Calculated properties

Within r²SCAN with independent particles and HSE06's gap, triclinic BCdLiO3 in #2 (gap: HSE06, wavelength: 589, thickness: 500) is found to have a spread of the absorption onset energy E_onset between polarisations of 0.54 eV, an abs. coeff. (589 nm) of 0.00 per μm, a theoretical maximum solar cell efficiency for a film 500 nm thick of 0.0 %, an independent-particle electronic dielectric constant of 2.99 and a V-number of 47.0.
pyrochlore In2Mn2O7 (gap: HSE06, wavelength: 589, thickness: 200) was studied in r²SCAN+U with independent particles and HSE06's gap, where its spread of the absorption onset energy E_onset between polarisations equals 0.00 eV, its abs. coeff. (589 nm) equals 0.00 per μm, its theoretical maximum solar cell efficiency for a film 200 nm thick equals 2.0 %, its independent-particle electronic dielectric constant equals 6.02 and its V-number equals 11.3.
Within r²SCAN with independent particles and r²SCANh's gap, tetragonal Ga2SnTe in #122 (gap: own, wavelength: 589, thickness: 500) is found to have a spread of the absorption onset energy E_onset between polarisations of 0.05 eV, an abs. coeff. (589 nm) of 43.69 per μm, a theoretical maximum solar cell efficiency for a film 500 nm thick of 22.5 % and an independent-particle electronic dielectric constant of 14.11.
orthorhombic GeHg2O4 in #62 (gap: HSE06, wavelength: 589, thickness: 500) was studied in r²SCAN with independent particles and HSE06's gap, where its spread of the absorption onset energy E_onset between polarisations equals 0.18 eV, its abs. coeff. (589 nm) equals 5.34 per μm, its theoretical maximum solar cell efficiency for a film 500 nm thick equals 21.0 % and its independent-particle electronic dielectric constant equals 4.27.
Within r²SCAN+rVV10 with independent particles and r²SCAN+rVV10's gap, MgIn2N2 in R-3m (gap: own, wavelength: 276, thickness: 500) is found to have a spread of the absorption onset energy E_onset between polarisations of 0.35 eV, an abs. coeff. (276 nm) of 95.67 per μm, a theoretical maximum solar cell efficiency for a film 500 nm thick of 17.6 % and an independent-particle electronic dielectric constant of 9.34.
Within r²SCAN+rVV10 with independent particles and HSE06's gap, chalcostibite CuS2Sb in #62 (gap: HSE06, wavelength: 589, thickness: 500) is found to have a spread of the absorption onset energy E_onset between polarisations of 0.09 eV, an abs. coeff. (589 nm) of 7.42 per μm, a theoretical maximum solar cell efficiency for a film 500 nm thick of 26.4 % and an independent-particle electronic dielectric constant of 11.21.
Ag2InGaS4 in I-4 (gap: HSE06, wavelength: 248, thickness: 500) was studied in r²SCAN with independent particles and HSE06's gap, where its spread of the absorption onset energy E_onset between polarisations equals 0.20 eV, its abs. coeff. (248 nm) equals 32.80 per μm, its theoretical maximum solar cell efficiency for a film 500 nm thick equals 22.5 % and its independent-particle electronic dielectric constant equals 5.92.
cupromolybdite (Cu3Mo2O9) (gap: HSE06, wavelength: 248, thickness: 500) was studied in r²SCAN+U with independent particles and HSE06's gap, where its spread of the absorption onset energy E_onset between polarisations equals 0.08 eV, its abs. coeff. (248 nm) equals 24.34 per μm, its theoretical maximum solar cell efficiency for a film 500 nm thick equals 0.9 %, its independent-particle electronic dielectric constant equals 4.11 and its V-number equals 21.1.
Within r²SCAN with independent particles and HSE06's gap, ν-BDyO3 in #2 (gap: HSE06, wavelength: 589, thickness: 500) is found to have a spread of the absorption onset energy E_onset between polarisations of 0.09 eV, an abs. coeff. (589 nm) of 0.00 per μm, a theoretical maximum solar cell efficiency for a film 500 nm thick of 0.0 %, an independent-particle electronic dielectric constant of 3.24 and a V-number of 64.7.
orthorhombic AlCuS4Sn in #74 (gap: HSE06, wavelength: 589, thickness: 500) was studied in r²SCAN with independent particles and HSE06's gap, where its spread of the absorption onset energy E_onset between polarisations equals 0.12 eV, its abs. coeff. (589 nm) equals 4.08 per μm, its theoretical maximum solar cell efficiency for a film 500 nm thick equals 28.1 % and its independent-particle electronic dielectric constant equals 7.50.
Within r²SCAN+U with independent particles and r²SCAN+U's gap, triclinic AgCu6Mo5O24V in #1 is found to have a spread of the absorption onset energy E_onset between polarisations of 0.30 eV, an independent-particle electronic dielectric constant of 5.04, an abs. coeff. (589 nm) of 0.48 per μm and a theoretical maximum solar cell efficiency for a film 30 nm thick of 2.74 %.
Within r²SCAN+U with independent particles and r²SCAN+U's gap, monoclinic CsO3 in #14 is found to have a spread of the absorption onset energy E_onset between polarisations of 0.02 eV, an independent-particle electronic dielectric constant of 2.91, an abs. coeff. (589 nm) of 0.00 per μm and a theoretical maximum solar cell efficiency for a film 50 nm thick of 4.0 %.
Ga2SiTe in Pna21 (gap: HSE06, wavelength: 2000, thickness: 500) was studied in r²SCAN with independent particles and HSE06's gap, where its spread of the absorption onset energy E_onset between polarisations equals 0.22 eV, its abs. coeff. (2000 nm) equals 0.00 per μm, its theoretical maximum solar cell efficiency for a film 500 nm thick equals 17.7 % and its independent-particle electronic dielectric constant equals 11.20.
Within r²SCAN+rVV10 with independent particles and HSE06's gap, triclinic ordered GeSe0.25S0.75 in #2 (gap: HSE06, wavelength: 589, thickness: 500) is found to have a spread of the absorption onset energy E_onset between polarisations of 0.66 eV, an abs. coeff. (589 nm) of 1.12 per μm, a theoretical maximum solar cell efficiency for a film 500 nm thick of 20.6 % and an independent-particle electronic dielectric constant of 10.93.
Within r²SCAN+U with independent particles and r²SCAN+U's gap, monoclinic Gd2MoO6 is found to have a spread of the absorption onset energy E_onset between polarisations of 0.09 eV, an independent-particle electronic dielectric constant of 5.12, an abs. coeff. (589 nm) of 0.00 per μm and a theoretical maximum solar cell efficiency for a film 50 nm thick of 1.7 %.
Ba2Bi2O2Te3 in C2/m (gap: HSE06, wavelength: 1550, thickness: 500) was studied in r²SCAN with independent particles and HSE06's gap, where its spread of the absorption onset energy E_onset between polarisations equals 0.35 eV, its abs. coeff. (1550 nm) equals 0.00 per μm, its theoretical maximum solar cell efficiency for a film 500 nm thick equals 23.1 % and its independent-particle electronic dielectric constant equals 10.65.
monoclinic Ba3Mo2O8 in #5 was studied in r²SCAN+U with independent particles and r²SCAN+U's gap, where its spread of the absorption onset energy E_onset between polarisations equals 0.07 eV, its independent-particle electronic dielectric constant equals 4.33, its abs. coeff. (589 nm) equals 0.27 per μm and its theoretical maximum solar cell efficiency for a film 30 nm thick equals 2.25 %.
orthorhombic AlSbTeZn in #25 was studied in r²SCAN with independent particles and HSE06's gap, where its spread of the absorption onset energy E_onset between polarisations equals 0.30 eV, its independent-particle electronic dielectric constant equals 8.96, its theoretical maximum solar cell efficiency for a film 500 nm thick equals 20.6 % and its abs. coeff. (589 nm) equals 4.02 per μm.
Within r²SCAN with independent particles and HSE06's gap, HP-Bi2O3 in #159 is found to have a spread of the absorption onset energy E_onset between polarisations of 0.42 eV, an independent-particle electronic dielectric constant of 5.87, a theoretical maximum solar cell efficiency for a film 500 nm thick of 5.8 % and an abs. coeff. (589 nm) of 0.00 per μm.
Within r²SCAN with independent particles and HSE06's gap, CuAl2AsSe2 in I-4m2 is found to have a spread of the absorption onset energy E_onset between polarisations of 0.33 eV and an independent-particle electronic dielectric constant of 6.74.
Within r²SCAN with independent particles and HSE06's gap, chalcopyrite LiGaTe2 in I-42d (gap: HSE06, wavelength: 589, thickness: 500) is found to have a spread of the absorption onset energy E_onset between polarisations of 0.18 eV, an abs. coeff. (589 nm) of 0.00 per μm, a theoretical maximum solar cell efficiency for a film 500 nm thick of 9.1 % and an independent-particle electronic dielectric constant of 6.68.
Within r²SCAN with independent particles and HSE06's gap, tetragonal ordered AlAs0.5P0.5 in #115 is found to have a spread of the absorption onset energy E_onset between polarisations of 0.04 eV, an independent-particle electronic dielectric constant of 7.62, a theoretical maximum solar cell efficiency for a film 500 nm thick of 1.4 % and an abs. coeff. (589 nm) of 0.00 per μm.
Within r²SCAN with independent particles and HSE06's gap, rhombohedral CaSb2Te4 in #166 is found to have a spread of the absorption onset energy E_onset between polarisations of 0.14 eV, an independent-particle electronic dielectric constant of 21.19, a theoretical maximum solar cell efficiency for a film 500 nm thick of 20.6 % and an abs. coeff. (589 nm) of 40.00 per μm.
Within r²SCAN+rVV10 with independent particles and HSE06's gap, cubic K2O3Sn2 in #199 (gap: HSE06, wavelength: 589, thickness: 500) is found to have a spread of the absorption onset energy E_onset between polarisations of 0.00 eV, an abs. coeff. (589 nm) of 3.51 per μm, a theoretical maximum solar cell efficiency for a film 500 nm thick of 25.2 % and an independent-particle electronic dielectric constant of 4.70.